MACE-MPA-0 (machine-learned potential) predicts that a neutral Hf vacancy (site 1 of 2) in Hf3SnS8 [P-3m1] (36-atom cell, from the pure elements) (remark: doubtful: it includes the strain energy of another functional's geometry) has a formation enthalpy of 6.56 eV.
DFT-PBEsol predicts that a 2D slab of ordered Sn$_{0.75}$Ge$_{0.25}$S (remark: doubtful) has an electron affinity (EA) of 3.30 eV.
DFT-HSE06 gives layered hexagonal AlN (11$\bar{2}$0) [#194] (5.0-Å-thick slab) an electron affinity (EA) of 2.75 eV. As measured, AlN (phase not stated) has an electron affinity of 1.9 eV (clean surface, approximate).
DFT (LDA) gives a gold substitutional on cobalt in CaF2-type CoSi$_2$ (1-in-8 replacement) a density of states N(E) averaged over approximately E$_F$ ± 0.4 eV of 0.279 states/eV per atom.
DFT-PBEsol gives ordered Ga$_{0.75}$Al$_{0.25}$Sb (11$\bar{2}$0) [#156] (4.3-Å-thick slab) a calculated minimum direct band gap of 1.325 eV.
DFT-r2SCAN predicts that SnPtTe4 [Imma] has a density of states N(E) averaged over approximately E$_F$ ± 0.4 eV of 0.372 states/eV per atom.
HSE06@PBE predicts that Mg4SiGe [R-3m] has a calculated minimum direct band gap of 1.371 eV.
MS2 predicts that an iron substitutional on lithium in LiTi$_2$O$_4$ [#141] (1-in-4 replacement) (remark: doubtful: it includes the strain energy of another functional's geometry) has an energy of substitution of 3.60 eV.
DFT-PBE predicts that CoPd (10$\bar{1}$0) [#166] (4.6-Å-thick slab) has a calculated band-gap energy of 0.00 eV. Experimentally, bulk Pd0.5Co0.5 (alloy) has a band gap of 0 eV (metallic, no gap).
DFT (LDA) gives YB$_6$ (111) [#221] (9.3-Å-thick slab) an E$_{surf}$ of 1.67 J/m^2.
DFT-PBE gives AlB2-type ZrB2 [P6/mmm] an a-axis lattice constant of 3.168 Å and a lattice parameter c of 3.535 Å. Experiment gives it a = 3.169, c = 3.53 Å (hexagonal).
DFT-PBEsol predicts that NbVO$_5$ (010) [#8] (7.4-Å-thick slab) has an average nearest-neighbor distance ⟨d$_{NN}$⟩ of 1.725 Å, a slab thickness between the outermost nuclei of 6.319 Å and a minimum nearest-neighbour distance of 1.600 Å.